Calculated properties

At the RPBE//r2SCAN+rVV10 level, the reaction Cl(g) → Cl(surface) on initially unpassivated GaN(101̄0) with chlorine adsorbed to an areal density of 2.0 atoms/nm² (cell area 0.99 nm²) (remark: not checked against measurements) shows a mean reaction energy between zero coverage and this coverage of -2.45 eV.
At the HSE06//r2SCAN+rVV10 level, the reaction O(surface) + 2 HBr(g) → 2 Br(surface) + H2O(g) on Br-substituted bixbyite Y₂O₃(111) (initially bare, 3.1 O nm⁻² replaced, 2 Br for each) (cell area 1.94 nm²) (remark: not checked against measurements; a rebuilt layer, which a real surface needn't reach) shows a mean reaction energy between zero coverage and this coverage of -2.86 eV and a coverage-averaged reaction energy, 1.5 nm⁻² → this coverage of -2.18 eV.
At the RPBE//r2SCAN+rVV10 level, the reaction O(surface) + H2S(g) → S(surface) + H2O(g) on initially bare rutile SnO2(110), after replacing 3.1 O per nm² by S (1.29 nm² cell) (remark: not checked against measurements; sensitive to the slab's thickness) shows a mean reaction energy between zero coverage and this coverage of -0.40 eV and a coverage-averaged reaction energy, 2.3 nm⁻² → this coverage of -0.21 eV.
At the RPBE//r2SCAN+rVV10 level, the reaction NH3(g) → N(surface) + 3/2 H2(g) on initially unpassivated niobium (110) surface with nitrogen adsorbed to an areal density of 9.8 atoms/nm² (cell area 0.92 nm²) (remark: r2SCAN+rVV10 missed its lab check; a rebuilt layer, which a real surface needn't reach) shows a mean reaction energy between zero coverage and this coverage of -1.30 eV.
At the HSE06//r2SCAN+rVV10 level, the reaction O(surface) + 1/2 S2(g) → S(surface) + 1/2 O2(g) on initially bare rutile TiO2(110), after replacing 1.7 O per nm² by S (cell area 1.15 nm²) (remark: not checked against measurements; sensitive to the slab's thickness) shows a mean reaction energy between zero coverage and this coverage of 2.38 eV.
At the rev-vdW-DF2//r2SCAN+rVV10 level, the reaction H2S(g) → S(surface) + H2(g) on originally adsorbate-free NiSi(010) (space group setting Pnma, shortest cell edge b) after an uptake of 3.5 S atoms/nm² (cell area 1.13 nm²) (remark: not checked against measurements; a rebuilt layer, which a real surface needn't reach; the starting surface has a lower form) shows a mean reaction energy between zero coverage and this coverage of -1.87 eV.
At the r2SCAN+rVV10 level, the reaction 1/2 S2(g) → S(surface) on initially unpassivated silver (111) surface with sulfur adsorbed to an areal density of 10.4 atoms/nm² (cell area 0.86 nm²) (remark: this method missed its lab check; a rebuilt layer, which a real surface needn't reach) shows a mean reaction energy between zero coverage and this coverage of -1.22 eV and a coverage-averaged reaction energy, 7.0 nm⁻² → this coverage of -0.99 eV.
According to rev-vdW-DF2//r2SCAN+rVV10, the reaction HCl(g) → Cl(surface) + 1/2 H2(g) on CoSi₂(111) (Si/Co/Si trilayer termination) + 0.9 Cl/nm² (adsorbed on the bare surface) (cell area 1.10 nm²) (remark: not checked against measurements) has a mean reaction energy between zero coverage and this coverage of -0.99 eV.
At the RPBE//r2SCAN+rVV10 level, the reaction OH(surface) + 1/2 Br2(g) → Br(surface) + 1/2 O2(g) + 1/2 H2(g) on OH-terminated MgO(111) (initial bridging hydroxyl density 13.1 nm⁻²) with 13.1 OH/nm² exchanged for Br (cell area 0.92 nm²) (remark: not checked against measurements; a rebuilt layer, which a real surface needn't reach) shows a mean reaction energy between zero coverage and this coverage of 2.07 eV.
At the r2SCAN+rVV10 level, the reaction 1/2 Cl2(g) → Cl(surface) on initially bare 4H-SiC(112̄0) slab + 14.9 Cl nm⁻² (cell area 1.07 nm²) (remark: this method missed its lab check on metals; a rebuilt layer, which a real surface needn't reach) shows a mean reaction energy between zero coverage and this coverage of -1.93 eV and a coverage-averaged reaction energy, 11.2 nm⁻² → this coverage of -1.64 eV.
At the rev-vdW-DF2//r2SCAN+rVV10 level, the reaction 1/2 H2(g) → H(surface) on initially unpassivated GaAs(110) with hydrogen adsorbed to an areal density of 1.5 atoms/nm² (cell area 1.35 nm²) (remark: r2SCAN+rVV10 missed its lab check on metals) shows a mean reaction energy between zero coverage and this coverage of 0.00 eV.
According to rev-vdW-DF2//r2SCAN+rVV10, the reaction O(surface) + H2S(g) → S(surface) + H2O(g) on initially bare α-Al2O3(1-102), after replacing 1.6 O per nm² by S (cell area 1.22 nm²) (remark: not checked against measurements) has a mean reaction energy between zero coverage and this coverage of 0.62 eV and a coverage-averaged reaction energy, 0.8 nm⁻² → this coverage of 0.63 eV.
According to HSE06//r2SCAN+rVV10, the reaction HCl(g) → HCl(surface, split or whole) on hydroxylated monoclinic ZrO₂ (001) surface with 7.5 bridging OH/nm², after uptake of 7.5 HCl/nm² (cell area 1.07 nm²) (remark: not checked against measurements; a rebuilt layer, which a real surface needn't reach) has a mean reaction energy between zero coverage and this coverage of -0.74 eV and a coverage-averaged reaction energy, 5.6 nm⁻² → this coverage of -0.25 eV.
At the rev-vdW-DF2//r2SCAN+rVV10 level, the reaction N(g) → N(surface) on initially unpassivated rhodium (100) surface with nitrogen adsorbed to an areal density of 0.9 atoms/nm² (cell area 1.15 nm²) (remark: r2SCAN+rVV10 missed its lab check) shows a mean reaction energy between zero coverage and this coverage of -5.75 eV.
According to rev-vdW-DF2//r2SCAN+rVV10, the reaction F(g) → F(surface) on rearranged form of bare C54-TiSi2(001), after adsorbing 7.7 F per nm² (1.57 nm² cell) (remark: not checked against measurements; a rebuilt layer, which a real surface needn't reach) has a mean reaction energy between zero coverage and this coverage of -5.40 eV.
At the r2SCAN+rVV10 level, the reaction HF(g) → HF(surface, split or whole) on HF-adsorbed β-Si₃N₄(0001) (rearranged, initially clean, 9.3 molecules/nm²) (cell area 1.50 nm²) (remark: not checked against measurements; a rebuilt layer, which a real surface needn't reach; its edge-sharing tetrahedra may be unusually reactive) shows a mean reaction energy between zero coverage and this coverage of -3.09 eV and a coverage-averaged reaction energy, 6.0 nm⁻² → this coverage of -1.09 eV.